First-principles data

* CsPd5TlTe2 (P4/mmm): r2SCAN+rVV10 magnetic moment 0.00 μB/atom
* K$_2$TiS$_3$ (#15): r2SCAN+rVV10 (remark: without LO-TO splitting) highest zone-center phonon 479 cm-1
* CdB$_{21}$N$_{21}$ (#174): HSE06 calculated band gap 4.12 eV
* V$_2$IrBe$_3$ (#166): phonons alone in r2SCAN, at 300 K mean free path of electrons at 300 K in r2SCAN 3.3 nm
* delafossite CuScO$_2$ (#166), gap: HSE06, wavelength: 589, thickness: 500: r2SCAN+rVV10 calculated Kane energy of the transition across the least direct gap 1.95 eV
* LiZrPdTl (#216): r2SCAN, of the electrons alone, at long wavelengths birefringence 0.000, refractive index 4.610
* LuTeCl (Pmmn): r2SCAN electron effective mass 0.93 m_e
* KNaTlPO4 (P21/m): r2SCAN magnetic moment 0.00 μB/atom
* Na$_3$TaO$_4$ (#12): HSE06 calculated band gap 6.35 eV
* TcIr$_3$ (#194): r2SCAN volume 14.1 Å³/atom
* KYPd$_2$P$_2$ (#194): r2SCAN formation energy -0.97 eV/atom
* SrNdBi$_6$ (#225): PBEsol rise of pressure for each kelvin at fixed volume and 300 K by PBEsol 3.47 MPa/K, adiabatic warming under pressure at 300 K by PBEsol 13.7 K/GPa
* Na$_2$Tl$_2$P$_2$S$_6$ (#12): HSE06 calculated band gap 2.49 eV
* K$_4$B$_5$N$_5$F$_4$ (#7): r2SCAN formation energy -2.02 eV/atom
* IrO$_2$F (#15): r2SCAN magnetic moment 0.00 μB/atom
* SrPtO2 (C2/m), temperature: 300: Boltzmann equation in PET-MAD, on a structure that the potential relaxed and DFT didn't mean lattice thermal conductivity at 300 K by the Boltzmann equation in a learned potential 15.11 W/(m K), lattice thermal conductivity in its best direction at 300 K by the Boltzmann equation in a learned potential 28.87 W/(m K), lattice thermal conductivity in its worst direction at 300 K by the Boltzmann equation in a learned potential 5.94 W/(m K), ratio of the best direction's lattice thermal conductivity to the worst's at 300 K by the Boltzmann equation in a learned potential 4.86, mean lattice thermal conductivity with one isotope of each element at 300 K by the Boltzmann equation in a learned potential 15.20 W/(m K), mean width of the phonons, as a share of their frequency, at 300 K by the Boltzmann equation in a learned potential 1.7 %
* La4N3 (Pm-3m): PBEsol magnetic moment 0.00 μB/atom
* RuRh$_3$As$_{12}$ (#148): r2SCAN magnetic moment 0.00 μB/atom
* HfBr$_2$Cl$_2$ (#13): r2SCAN+rVV10 magnetic moment 0.00 μB/atom
* KMg4InAs4 (I-4m2): r2SCAN calculated band gap 0.73 eV
* TiNbMo (#107): r2SCAN density 7.84 g/cm³, energy above competing phases 38 meV/atom, cohesive energy 5.64 eV/atom, states at Fermi level 1.35 per eV per atom
* KBaCu$_2$As$_2$ (#164), wavelength: 633, thickness: 10: r2SCAN, for the best-conducting or the mean polarisation photon energy at which transitions between bands give an ε2 of 1 for the best-conducting or the mean polarisation 0.49 eV
* Ir$_6$Sn$_5$B$_2$ (#189): r2SCAN+rVV10 highest plasma frequency 3.71 eV, ratio of the highest to the middle plasma frequency 1.3
* TiSCl (Pmmn): HSE06+D3 calculated least direct gap 1.36 eV, density 3.19 g/cm³
* Ca(IO$_3$)$_2$ (#14): r2SCAN+rVV10 calculated least direct gap 3.77 eV
* LaTeI (#59): r2SCAN formation energy -1.80 eV/atom
* RbScO$_2$ (#194): HSE06 static dielectric constant 16.2
* AuBr$_2$Cl (#58): r2SCAN+rVV10 formation energy -0.22 eV/atom
* ZrBrCl2 (Cmcm): r2SCAN width of the clear window above the lowest plasmon 2.26 eV, width of the hyperbolic range of photon energy 1.82 eV, chroma C* 33, lightness L* 48, redness a* 27, yellowness b* 20
* Ga(NH$_2$)F$_2$ (#20): HSE06+D3 magnetic moment 0.00 μB/atom
* KNa$_5$H$_4$F$_2$ (#164): r2SCAN+rVV10 volume 14.1 Å³/atom
* AgAu2Br3 (Cmme): r2SCAN hole mass in the heaviest direction 0.82 mₑ, holes' distance to the next band at their edge 0.47 eV, electrons' least distance to the next band, among the states near their edge 0.88 eV, holes' least distance to the next band, among the states near their edge 0.37 eV, mean hole mass within the layers in r2SCAN 0.50 mₑ